At the rev-vdW-DF2 level, tetragonal BaPt₂Al₂ (P4/nmm, tetragonal) (remark: doubtful: it includes the strain energy of another functional's geometry) shows a formation enthalpy of -0.91 eV atom⁻¹.